AlSe (No. 225)
functional: SevenNet-l3i5 (machine-learned potential)
formation energy from the elements: -0.38 eV/atom

Ti2VSe6 (No. 12)
functional: rev-vdW-DF2
formation energy from the elements: -0.98 eV/atom